DFT results

compound & space group & system & method & result \\
\hline
C18H10F3NO6S4 & P-1 & at 1 GPa & rVV10 & longest O–X distance (X = first-shell neighbor) 1.466 Å; relative volume change -5.712 % \\
triclinic IrCoSb2O8 & P-1 & - & r²SCAN & longest O–X distance (X = first-shell neighbor) 2.103 Å \\
orthorhombic nitrosyl chloride (NOCl) & Pnma & at 4 gigapascals & HSE06+D3 & longest O–X distance (X = first-shell neighbor) 1.114 Å; relative volume change -19.38 % \\
monoclinic VNiO4 & P2/c & at 3 gigapascals & r²SCAN & longest O–X distance (X = first-shell neighbor) 2.006 Å; relative volume change -1.391 % \\
orthorhombic Cu2Ca3O5 & Immm & (010) biaxial strain, ε = -1% & r²SCAN & longest O–X distance (X = first-shell neighbor) 1.923 Å; εzz (z normal to the (010) plane) 0.613 % \\
triclinic C8H8N18O8 & P-1 & (001) biaxial strain, ε = +2% & HSE06+D3 & longest O–X distance (X = first-shell neighbor) 1.225 Å; εzz (z normal to the (001) plane) -1.417 % \\
RbCo3O6 & C2/m & +1% biaxial strain in the (010) plane & GGA-PBEsol & longest O–X distance (X = first-shell neighbor) 1.877 Å; εzz (z normal to the (010) plane) -0.414 % \\
C6H6N2O2Te & P-1 & -2% biaxial strain in the (001) plane & r²SCAN+D3(BJ) & longest O–X distance (X = first-shell neighbor) 1.249 Å \\
monoclinic barium dititanate (BaTi2O5) & C2/m & at 12 gigapascals & r²SCAN & longest O–X distance (X = first-shell neighbor) 2.115 Å; relative volume change -7.222 % \\
monoclinic zirconium molybdate (ZrMo2O8) & C2/m & +0.8% axial strain in the [001] direction & r²SCAN+D3(BJ) & longest O–X distance (X = first-shell neighbor) 1.795 Å; ⟨ε⊥⟩ -0.059 % \\
Tl2BiO5 & C2/c & -2.25% uniaxial strain along [100] & r²SCAN & longest O–X distance (X = first-shell neighbor) 2.537 Å; ⟨ε⊥⟩ 0.944 % \\